Mg3 S1 Se1 Te1 [Imm2] by PBEsol => ΘD (elastic) 234.0 K
LaAg2Al2 [I4/mmm], at 3 GPa by HSEsol => lowest optical-branch frequency at the BZ center (negative for an imaginary mode) 61.80 cm^-1
Cd3 Hg2 Se1 Te4 [R3m] by SevenNet-0 (machine-learned potential) (remark: without LO-TO splitting) => highest phonon wavenumber at q = 0 (without LO–TO splitting) 146 cm^-1
Ag1 Al1 Cd1 Te3 [Cm] by HSE06 => calculated Eg 1.3 eV
Mg8 S1 Se1 Te6 [Pm] by PBEsol => average volume per atom 31 Å³/atom
Bi1 Fe1 La3 [R3m], (0001) plane strained biaxially by +1% by MACE-MPA-0 (machine-learned potential) => average volume per atom 30 Å³/atom
K1 Nb1 Te2 [P63/mmc] by PBEsol => lowest optical-branch frequency at the BZ center (negative for an imaginary mode) 30.38 cm^-1
Ir1 Mo1 O6 Ru1 [P3m1] by r²SCAN+SOC => density of states N(E) averaged over approximately EF ± 0.2 eV 0.266 states/eV per atom, highest spin magnetic moment among all atomic sites 1.736 μ_B, highest atom-resolved orbital moment mL in absolute value 0.059 μ_B